Bi at the Σ5 (001) twist grain boundary in fcc Cu, substituting on the most compressed Cu site, one solute atom per 0.64 nm² by r²SCAN (remark: this method missed its lab check) → energy change on moving the solute from a substitutional site in bulk Cu to the segregation site -1.05 eV
Co segregated to the coincidence interface between Cu(111) and Mo(110), 1 solute per 1.11 nm², 10:8 surface unit cell match, twist angle 5.3°, Mo strain 0.3% and -1.7% by GGA-PBEsol (remark: not checked against measurements; an idealized interface, with no sites tried inside the Mo) → segregation energy at the most stable site, relative to a substitutional site in bulk Cu (negative = favorable segregation) -0.37 eV
antimony at the commensurate interface between Cu(111) and the Ta-terminated (0001) surface of trigonal Ta2N, one solute atom per 0.72 nm², with Ta2N strained -1.2% and -1.2% to fit a 13:9 surface-cell match at 13.9° rotation by r²SCAN (remark: not checked against measurements; an idealized interface, with no sites tried inside the Ta2N) → segregation energy at the most stable site, relative to a substitutional site in bulk Cu (negative = favorable segregation) -0.28 eV
Si at the coherent Cu(111)/bilayer h-BN interface, one solute atom per 0.66 nm², with BN strained 0.7% and 0.7% to fit a 1:1 surface-cell match at 0° rotation by RPBE+D4 (remark: not checked against measurements; an idealized interface, with no sites tried inside the BN) → segregation energy at the most stable site, relative to a substitutional site in bulk Cu (negative = favorable segregation) -0.31 eV
Br-doped Cu(111)/bcc Ta(110) coincidence interface, solute at the most open Cu position (substitutional), 0.78 nm² per solute, 14:10 matched surface cells, 10.2° in-plane twist, 3.1% and -2.7% strain on Ta by r²SCAN (remark: not checked against measurements; an idealized interface, with no sites tried inside the Ta) → energy change on moving the solute from a substitutional site in bulk Cu to the segregation site -0.79 eV
Nb at the Cu/TaN coincidence phase boundary, (111) plane of Cu against the Ta-terminated (0001) plane of WC-type TaN, one solute atom per 0.66 nm², with TaN strained -0.6% and -0.6% to fit a 4:3 surface-cell match at 30° rotation by GGA-PBEsol (remark: not checked against measurements; an idealized interface, with no sites tried inside the TaN) → segregation energy at the most stable site, relative to a substitutional site in bulk Cu (negative = favorable segregation) -0.66 eV
Mo at the Cu(111)‖3C-SiC(111) coincidence interface, SiC being Si-terminated, substitutional solute on the Cu sublattice at 1.0 Å from the interfacial plane, 0.72 nm² per solute, 13:9 supercell matching, rotation 13.9°, in-plane strain in SiC of -1.4% and -1.4% by r²SCAN (remark: not checked against measurements; an idealized interface, with no sites tried inside the SiC) → energy change on moving the solute from a substitutional site in bulk Cu to the segregation site -1.28 eV
Ti at the coincidence interface of Cu(111) with two sheets of 2H-MoS2, substituting on the most open Cu site, one solute atom per 1.04 nm², matched at 19:12 surface cells, rotated by 6.6°, MoS2 strained by -0.2% and -0.2% by r2SCAN+rVV10 (remark: not checked against measurements; an idealized interface, with no sites tried inside the MoS2) → energy change on moving the solute from a substitutional site in bulk Cu to the segregation site -0.61 eV
Mg at the coincidence-site interface formed by Cu(111) and wurtzite-type AlN(0001) with Al termination, one solute atom per 0.72 nm², with AlN strained -2.2% and -2.2% to fit a 13:9 surface-cell match at 13.9° rotation by GGA-PBEsol (remark: not checked against measurements; an idealized interface, with no sites tried inside the AlN) → segregation energy at the most stable site, relative to a substitutional site in bulk Cu (negative = favorable segregation) -0.10 eV